## Cu3NbS2Te2 (space group Cmm2), P incorporated on the S sublattice, 1 out of 8
r2SCAN+rVV10 results
substitution energy: 1.8 eV

## PtNiCu2 (space group P4/mmm)
optPBE-vdW results
density of states within about 0.4 eV of the Fermi level: 1.337 states/eV per atom
largest spin moment on one atom: 0.000 μB

## MgPbF6 (space group R-3), Bi incorporated on the Pb sublattice, 1 out of 4
AM05 results
remark: doubtful: it includes the strain energy of another functional's geometry
substitution energy: -0.3 eV

## NpRu2Si2 (space group I4/mmm), (100) slab, film 6.2 angstroms in thickness
PBEsol results
surface energy: 2.4 J/m2

## Ba2Cu3O5 (space group Immm)
HSE06 results
density of states within about 0.2 eV of the Fermi level: 0.205 states/eV per atom

## B1 cadmium monoxide
r2SCAN+D4 results
onset of strong absorption (10 per μm): 2.304 eV
reflectance at 589 nm: 19.79 %
refractive index at 589 nm: 2.535
extinction coefficient at 589 nm: 0.380
refractive index at 193 nm: 1.984
extinction coefficient at 193 nm: 0.678
experiment: refractive index 2.49 (monteponite (halite type), at 589 nm)

## Ta2Nb2Ir5 (space group Immm)
LDA results
remark: doubtful: the cells may differ in a second way, such as a distortion that only some of them made, so their differences needn't come from the stated change
density of states within about 0.4 eV of the Fermi level: 0.619 states/eV per atom

## ZrAlNb2C3 (space group Cm)
PET-OMAD-S (machine-learned potential) results
formation energy: -0.4 eV/atom